Computed values

Calculations on an In atom (bonded to 6 O at 2.12 to 2.46 Å) in a-InGaZnO$_4$ obtained at a quenching rate of 270 K ps⁻¹ (pristine structure from quench run 6) with DFT-r2SCAN (remark: such values missed their lab check, which had only other elements; a learned potential made the glass) yield a ¹¹⁵In nuclear quadrupole coupling constant (C_Q) of 225 MHz and a quadrupolar asymmetry of 0.37.
Calculations on an In atom (with a share of the trapped electrons; neighbours O at 2.05, 2.10, 2.16 and 2.28 Å; nearest metal In at 2.77 Å; 5.5 Å from the defect) at interstitial H (charge -1; as a hydroxyl; nearest metals In at 2.5 Å, In at 2.6 Å, In at 2.8 Å, In at 2.8 Å and Zn at 3.4 Å) in amorphous multicomponent oxide with In, Ga and Zn cations in a mole ratio of 10:1:1 with DFT-r2SCAN (remark: such values missed their lab check, which had only other elements; a learned potential made the glass; it may ionize in a larger cell; metals trap two of the electrons, and in HSE06 such forms are almost never as stable as charge +1) yield a ¹¹⁵In nuclear quadrupole coupling constant (C_Q) of -131 MHz and a quadrupolar asymmetry of 0.33.
Calculations on an In atom (bonded to 6 O; 4.00 Å from the defect) at an O vacancy (charge 0; the missing O was bonded to 3 In and 1 Zn; nearest metals In at 1.7 Å, In at 2.1 Å, Zn at 2.3 Å, In at 2.4 Å and Zn at 3.3 Å) in amorphous In-Ga-Zn oxide (In:Ga:Zn = 4:1:1) with DFT-r2SCAN (remark: such values missed their lab check, which had only other elements; a learned potential made the glass; it may ionize in a larger cell) yield a ¹¹⁵In nuclear quadrupole coupling constant (C_Q) of 207 MHz and a quadrupolar asymmetry of 0.80.
Calculations on an In atom (bonded to 5 O; 2.61 Å from the defect) at an O vacancy (charge +2; the missing O was bonded to 3 In; nearest metals In at 2.2 Å, In at 2.4 Å, In at 2.6 Å, In at 3.2 Å and In at 3.6 Å) in amorphous In$_2$O$_3$ with DFT-r2SCAN (remark: such values missed their lab check, which had only other elements; a learned potential made the glass) yield a ¹¹⁵In nuclear quadrupole coupling constant (C_Q) of 359 MHz and a quadrupolar asymmetry of 0.11.